Relaxed structures from a DFT study of these cases:
- Mg on Ga's site with added H near the interface of amorphous HfO2 on amorphous InGaZnO4
- Mg on Ga's site near the interface of amorphous HfO2 on amorphous InGaZnO4

They can include metastable forms and reference structures, such as a clean host or a free molecule. Learned potentials proposed many of the starting structures, and made any amorphous part.

A periodic cell (Ga19HHf40In20MgO160Zn20), relaxed in HSE06:
261
Lattice="11 0 0 0 11 0 0 0 26.3517" pbc="T T T"
O 7.887 1.075 0.062
O 6.057 8.418 0.11
In 1.721 9.327 0.24
O 4.37 5.732 0.423
O 5.189 0.096 0.477
Ga 0.868 4.339 0.716
O 3.437 8.291 0.661
In 9.553 2.142 0.902
O 10.391 5.61 0.874
Zn 5.24 2.034 1.008
O 0.201 7.977 1.124
O 7.669 9.796 1.516
Zn 6.979 7.487 1.581
O 7.191 5.418 1.691
In 4.853 9.572 1.814
In 1.893 1.046 1.914
In 9.709 9.542 1.868
O 0.753 10.3 1.858
O 0.776 2.852 1.991
O 1.852 5.38 1.968
Zn 7.277 0.6 2.08
O 3.653 2.16 2.204
Ga 9.009 5.513 2.218
In 3.643 6.619 2.183
O 8.782 7.45 2.311
O 6.609 2.419 2.389
Ga 0.661 6.775 2.464
O 9.245 3.672 2.633
O 9.259 0.889 2.669
O 5.362 7.754 2.77
O 3.219 10.454 2.815
Zn 2.961 3.793 2.892
Zn 6.21 4.219 2.941
O 1.996 7.831 3.118
O 5.867 10.842 3.416
O 4.51 4.918 3.465
O 10.473 5.931 3.624
Ga 1.656 9.625 3.567
Zn 4.256 0.942 3.706
In 0.114 3.855 3.792
Zn 8.167 2.46 3.853
O 10.295 9.299 3.924
O 1.23 0.615 4.094
O 7.673 5.987 4.544
In 9.115 7.604 4.514
In 10.2 0.374 4.595
O 2.007 4.036 4.577
In 5.816 7.177 4.728
Ga 6.842 10.382 4.878
O 6.79 3.295 5.037
O 3.719 6.885 4.968
O 7.283 8.649 4.991
O 10.228 2.644 5.194
O 8.184 0.669 5.253
O 3.772 1.697 5.403
O 2.089 9.457 5.421
In 3.641 4.878 5.531
Ga 7.276 4.824 5.923
In 2.035 0.625 6.078
Zn 5.456 2.17 6.08
Ga 3.03 8.063 6.15
O 5.653 5.634 6.315
O 6 0.09 6.375
O 9.928 7.503 6.448
O 10.969 10.736 6.487
O 4.75 8.521 6.794
Zn 0.395 8.791 6.75
Ga 10.655 3.054 6.945
Ga 7.761 0.989 7.108
O 0.103 4.769 7.406
O 8.368 4.881 7.404
O 1.823 7.436 7.359
O 3.328 4.526 7.544
Ga 4.874 10.196 7.527
O 1.026 1.917 7.593
Ga 9.787 6.089 7.566
O 6.509 2.272 7.714
Zn 5.542 6.986 7.736
O 3.129 10.748 7.714
O 9.226 2.154 7.763
Zn 1.765 5.619 8.091
O 8.453 10.595 8.101
In 10.408 0.386 8.417
O 7.194 7.301 8.66
O 0.606 9.551 8.837
In 7.849 3.458 8.993
Zn 2.08 2.225 9.143
O 5.717 10.515 9.12
Ga 4.315 4.509 9.169
O 4.538 6.411 9.301
O 10.26 6.701 9.303
In 7.582 9.184 9.284
Ga 2.378 9.989 9.259
Zn 5.576 1.487 9.469
O 3.973 2.681 9.517
O 6.135 4.461 9.884
O 3.6 8.862 9.97
O 2.335 5.465 10.066
Ga 10.907 8.344 10.062
O 2.296 0.456 10.329
O 7.323 1.87 10.278
O 10.213 0.88 10.393
O 9.25 3.919 10.48
In 6.368 6.556 10.518
Ga 3.143 7.143 10.508
O 9.298 9.046 10.616
Ga 9.688 5.671 10.737
O 1.409 2.764 10.92
Mg 5.005 9.907 10.895
O 1.366 7.912 11.095
O 6.576 8.695 11.097
In 8.476 0.581 11.379
Zn 0.745 0.612 11.583
O 5.236 1.105 11.641
In 3.375 1.945 11.599
Ga 1.684 4.453 11.569
O 8.204 6.334 11.57
Zn 6.409 2.789 11.922
O 0.023 5.253 11.919
O 4.538 6.851 11.943
O 3.461 4.03 12.088
In 9.804 3.225 12.421
In 8.514 8.375 12.507
O 0.345 9.982 12.602
H 4.952 10.747 12.85
O 7.971 2.074 12.928
Ga 4.475 5.266 12.876
O 4.508 9.873 12.866
Ga 0.99 8.31 12.956
O 8.146 10.447 13.037
O 6.117 4.394 13.1
O 10.766 1.58 13.178
O 2.6 1.025 13.311
O 10.347 7.482 13.36
Zn 5.49 8.23 13.366
O 1.984 6.723 13.476
O 1.184 3.927 13.584
Zn 7.713 5.678 13.608
O 7.164 7.513 13.767
O 9.389 4.572 13.96
Zn 10.268 10.717 13.953
Hf 0.212 5.71 14.111
Zn 3.104 10.345 14.223
Hf 1.401 2.152 14.454
Hf 7.459 0.936 14.666
O 4.253 5.521 14.707
O 1.845 8.871 14.739
O 5.667 2.234 15.083
O 4.672 8.234 15.195
Hf 2.969 7.122 15.274
Hf 5.64 4.214 15.389
O 8.996 10.871 15.427
O 0.683 0.314 15.536
O 7.33 5.137 15.598
O 8.454 2.335 15.742
O 6.097 10.815 15.724
O 2.878 2.608 15.839
O 1.632 5.642 15.83
O 0.101 2.798 15.934
O 10.185 5.997 15.892
O 3.373 10.712 16.114
Hf 9.159 4.268 16.175
Hf 4.522 1.26 16.538
Hf 10.029 1.161 16.599
Hf 5.771 9.02 16.722
Hf 1.271 9.72 16.747
O 7.465 8.073 16.93
O 2.365 7.857 17.129
O 10.769 8.246 17.134
O 5.389 4.276 17.332
Hf 0.565 6.391 17.431
Hf 1.756 3.349 17.469
O 10.861 4.33 17.65
O 5.031 7.386 17.843
O 10.474 10.593 17.838
O 8.282 4.643 17.935
O 5.841 1.461 18.049
Hf 9.008 8.76 18.138
Hf 6.712 6.111 18.158
O 9.329 1.979 18.314
O 3.465 2.285 18.26
O 2.227 10.245 18.372
O 2.08 5.145 18.545
O 5.102 9.895 18.506
O 1.028 1.957 18.624
O 7.963 10.418 18.584
Hf 3.525 8.499 19.014
Hf 5.208 3.209 19.155
O 8.093 7.193 19.194
Hf 9.806 3.783 19.302
O 10.569 6.125 19.316
Hf 6.296 0.236 19.748
Hf 9.648 0.418 19.657
Hf 2.544 0.84 19.682
O 5.81 5.303 19.695
O 1.653 7.77 19.693
O 9.961 8.936 19.974
O 6.828 2.513 20.174
O 4.546 1.269 20.367
Hf 1.362 5.768 20.366
O 8.608 4.783 20.525
O 0.503 0.171 20.614
O 4.253 7.593 20.648
O 2.993 9.924 20.614
O 0.407 4.029 20.709
O 9.685 2.205 20.763
O 4.165 3.824 20.793
O 8.088 0.176 20.938
Hf 9.242 6.691 20.902
Hf 0.778 9.12 21.035
O 2.26 1.997 21.378
O 5.978 9.912 21.438
Hf 4.657 5.719 21.594
Hf 7.522 3.551 21.745
O 0.148 7.023 21.742
Hf 0.37 2.239 21.872
O 7.906 7.827 21.867
O 2.532 5.925 21.975
Hf 4.176 9.225 22.248
Hf 4.118 2.329 22.318
O 6.498 5.213 22.28
Hf 7.892 9.777 22.399
O 2.067 8.684 22.593
O 10.062 9.555 22.572
O 4.033 0.225 22.842
O 8.938 5.624 22.85
O 6.152 2.433 22.886
O 5.077 7.387 23.083
O 4.136 4.285 23.209
O 8.703 2.893 23.254
Hf 1.529 6.959 23.44
O 0.595 0.82 23.453
O 0.392 3.392 23.522
Hf 7.243 6.725 23.557
O 8.504 0.11 24.023
O 7.239 8.766 24.114
O 3.248 2.111 24.293
Hf 9.679 4.425 24.343
Hf 10.394 10.416 24.374
O 3.962 9.271 24.497
O 6.116 0.321 24.582
Hf 7.308 2.002 24.579
O 0.091 6.025 24.584
O 2.954 6.349 24.69
Hf 4.12 0.242 24.869
O 5.889 5.854 24.886
O 0.618 8.636 24.893
Hf 1.192 2.064 24.998
Hf 3.986 4.365 25.171
O 8.499 6.363 25.244
Hf 4.58 7.432 25.311
O 8.216 3.626 25.583
O 5.546 3.088 25.745
Hf 7.28 10.033 25.786
O 10.795 0.801 25.921
O 10.725 3.335 25.934
Hf 10.16 7.278 25.857
O 9.304 9.246 25.888
O 2.243 3.699 25.992
O 2.378 0.382 26.119
Zn 6.825 4.817 26.248

A periodic cell (Ga19HHf40In20MgO160Zn20), relaxed in HSE06:
261
Lattice="11 0 0 0 11 0 0 0 26.3517" pbc="T T T"
O 7.897 1.079 0.058
O 6.061 8.418 0.101
In 1.724 9.329 0.236
O 4.373 5.728 0.413
O 5.2 0.092 0.476
Ga 0.864 4.335 0.712
O 3.438 8.289 0.653
In 9.566 2.127 0.904
O 10.392 5.607 0.864
Zn 5.241 2.031 0.997
O 0.202 7.971 1.124
O 7.672 9.793 1.51
Zn 6.977 7.47 1.56
O 7.19 5.406 1.677
In 4.86 9.563 1.806
In 1.893 1.04 1.907
In 9.709 9.525 1.864
O 0.752 10.293 1.858
O 0.772 2.843 1.986
O 1.851 5.374 1.968
Zn 7.274 0.588 2.084
O 3.652 2.158 2.197
Ga 9.009 5.504 2.205
In 3.641 6.612 2.164
O 8.773 7.438 2.307
O 6.601 2.403 2.388
Ga 0.662 6.77 2.465
O 9.247 3.666 2.621
O 9.253 0.889 2.679
O 5.361 7.739 2.755
O 3.223 10.449 2.802
Zn 2.964 3.791 2.889
Zn 6.209 4.205 2.922
O 2.001 7.824 3.117
O 5.867 10.822 3.427
O 4.517 4.913 3.463
O 10.472 5.923 3.619
Ga 1.669 9.62 3.565
Zn 4.262 0.935 3.69
Zn 8.177 2.445 3.84
In 0.111 3.846 3.788
O 10.281 9.28 3.92
O 1.225 0.595 4.093
O 7.676 5.953 4.536
In 9.104 7.585 4.511
In 10.192 0.349 4.593
O 2.005 4.025 4.572
In 5.814 7.13 4.701
Ga 6.822 10.349 4.899
O 6.8 3.259 5.03
O 3.724 6.867 4.978
O 7.263 8.613 4.997
O 10.213 2.623 5.179
O 8.173 0.63 5.261
O 3.77 1.687 5.386
O 2.103 9.447 5.421
In 3.64 4.856 5.536
Ga 7.274 4.789 5.914
In 2.038 0.608 6.071
Zn 5.454 2.149 6.057
Ga 3.037 8.048 6.156
O 5.651 5.596 6.303
O 5.992 0.059 6.41
O 9.908 7.483 6.448
O 10.959 10.705 6.482
Zn 0.39 8.761 6.738
O 4.741 8.505 6.829
Ga 10.639 3.024 6.933
Ga 7.747 0.97 7.101
O 1.802 7.395 7.324
O 0.079 4.742 7.38
O 8.347 4.855 7.412
O 3.316 4.458 7.545
O 1.014 1.895 7.577
Ga 9.768 6.068 7.565
Ga 4.864 10.169 7.577
O 6.495 2.273 7.697
Zn 5.574 6.96 7.718
O 3.128 10.771 7.723
O 9.211 2.13 7.76
Zn 1.75 5.578 8.044
O 8.425 10.579 8.107
In 10.393 0.346 8.407
O 7.216 7.25 8.664
O 0.612 9.528 8.825
In 7.848 3.437 8.991
Zn 2.056 2.209 9.131
Ga 4.264 4.492 9.206
O 5.661 10.511 9.199
O 4.567 6.358 9.26
O 10.27 6.658 9.297
In 7.612 9.14 9.284
Ga 2.37 10.003 9.258
Zn 5.549 1.475 9.387
O 3.967 2.651 9.561
O 3.575 8.803 9.864
O 6.12 4.39 10.025
O 2.346 5.43 10.014
Ga 10.935 8.303 10.049
O 2.282 0.46 10.344
O 7.243 1.86 10.258
O 10.203 0.866 10.369
O 9.209 3.906 10.514
In 6.357 6.528 10.547
Ga 3.136 7.107 10.474
O 9.33 9 10.585
Ga 9.658 5.664 10.74
O 1.381 2.806 10.884
Mg 4.971 9.663 10.925
O 1.387 7.891 11.094
O 6.626 8.636 11.064
In 8.465 0.671 11.377
Zn 0.717 0.581 11.59
In 3.29 2.018 11.614
Ga 1.655 4.49 11.551
O 8.2 6.334 11.603
Zn 6.489 3.059 11.828
O 5.225 1.359 11.863
O 0.012 5.284 11.914
O 4.503 6.849 11.853
O 3.41 4.089 12.127
H 5.129 0.559 12.445
In 9.827 3.272 12.485
In 8.555 8.401 12.48
O 0.284 9.955 12.58
O 4.613 9.969 12.805
O 7.946 2.161 12.897
Ga 4.431 5.351 12.893
Ga 1.016 8.323 12.963
O 8.116 10.491 12.991
O 6.104 4.523 13.136
O 10.727 1.562 13.158
O 2.541 1.043 13.281
O 10.366 7.497 13.38
O 1.998 6.721 13.473
Zn 5.621 8.54 13.501
O 1.089 3.903 13.592
Zn 7.709 5.775 13.671
O 7.202 7.622 13.792
Zn 10.215 10.713 13.933
O 9.367 4.63 13.989
Hf 0.219 5.739 14.133
Zn 3.281 10.371 14.131
Hf 1.363 2.127 14.476
Hf 7.404 0.986 14.631
O 4.249 5.573 14.731
O 1.897 8.912 14.698
O 5.632 2.278 15.076
Hf 2.993 7.18 15.268
O 4.705 8.292 15.267
Hf 5.645 4.261 15.385
O 8.924 10.89 15.394
O 0.619 0.328 15.508
O 8.399 2.366 15.721
O 7.326 5.2 15.654
O 6.072 10.855 15.734
O 2.831 2.631 15.838
O 1.64 5.698 15.825
O 0.036 2.8 15.941
O 10.189 6.02 15.917
O 3.313 10.787 16.053
Hf 9.171 4.281 16.186
Hf 4.507 1.29 16.529
Hf 9.961 1.157 16.574
Hf 1.316 9.77 16.703
Hf 5.83 9.054 16.773
O 7.506 8.065 16.93
O 2.398 7.899 17.124
O 10.805 8.282 17.115
O 5.375 4.293 17.327
Hf 0.586 6.428 17.433
Hf 1.751 3.368 17.483
O 10.878 4.354 17.653
O 10.473 10.618 17.817
O 5.075 7.421 17.874
O 5.839 1.484 18.043
O 8.298 4.634 17.951
Hf 6.743 6.122 18.142
Hf 9.042 8.771 18.128
O 9.32 1.984 18.305
O 3.465 2.302 18.254
O 2.246 10.286 18.35
O 2.097 5.166 18.545
O 5.096 9.932 18.515
O 7.955 10.414 18.556
O 1.028 2.007 18.675
Hf 3.535 8.521 19.008
Hf 5.216 3.23 19.145
O 8.121 7.2 19.193
Hf 9.823 3.775 19.296
O 10.584 6.156 19.314
Hf 9.671 0.416 19.647
Hf 6.308 0.266 19.742
Hf 2.552 0.86 19.683
O 5.831 5.312 19.685
O 1.663 7.788 19.683
O 9.979 8.994 19.96
O 6.832 2.519 20.172
O 4.55 1.285 20.368
Hf 1.371 5.783 20.361
O 8.63 4.778 20.525
O 0.524 0.185 20.614
O 4.261 7.61 20.646
O 2.993 9.936 20.608
O 0.41 4.052 20.721
O 9.705 2.203 20.75
O 4.173 3.84 20.786
O 8.102 0.18 20.919
Hf 9.252 6.683 20.9
Hf 0.794 9.136 21.031
O 2.272 2.015 21.387
O 5.987 9.93 21.436
Hf 4.668 5.733 21.58
Hf 7.527 3.561 21.739
O 0.156 7.04 21.738
Hf 0.38 2.25 21.868
O 7.921 7.834 21.86
O 2.543 5.941 21.969
Hf 4.186 9.235 22.242
Hf 4.127 2.343 22.314
O 6.506 5.226 22.272
Hf 7.901 9.783 22.385
O 2.078 8.696 22.593
O 10.073 9.565 22.567
O 4.038 0.236 22.84
O 8.943 5.628 22.848
O 6.163 2.442 22.886
O 5.086 7.398 23.077
O 8.722 2.893 23.234
O 4.144 4.295 23.201
Hf 1.535 6.969 23.433
O 0.6 0.827 23.45
O 0.403 3.398 23.524
Hf 7.25 6.734 23.553
O 8.512 0.12 24.014
O 7.249 8.777 24.105
O 3.258 2.123 24.295
Hf 9.688 4.425 24.332
Hf 10.401 10.42 24.367
O 3.973 9.278 24.492
O 6.123 0.328 24.581
Hf 7.329 2 24.564
O 0.097 6.029 24.576
O 2.957 6.353 24.685
Hf 4.129 0.248 24.863
O 5.895 5.862 24.877
O 0.624 8.639 24.89
Hf 1.198 2.067 24.995
Hf 3.983 4.363 25.161
O 8.502 6.377 25.239
Hf 4.583 7.434 25.297
O 8.213 3.634 25.556
O 5.545 3.095 25.745
Hf 10.166 7.279 25.848
Hf 7.285 10.037 25.78
O 10.808 0.798 25.922
O 10.722 3.33 25.931
O 9.311 9.25 25.884
O 2.24 3.703 25.99
O 2.387 0.382 26.116
Zn 6.815 4.806 26.234
